DFT results

## GaN(000-1):H, neutral S atom on N's site, H adatoms at 0.75 per surface atom, 1.05 nm² cell
rev-vdW-DF2//r²SCAN+rVV10 results
remark: r2SCAN+rVV10 missed its lab check; includes a rearrangement of the surface; its electronic state is in doubt; other bonds change too; the polar slab has an unscreened field
segregation energy from the fifth atomic layer to the top atomic layer (a covered site) (negative if favourable): -1.61 eV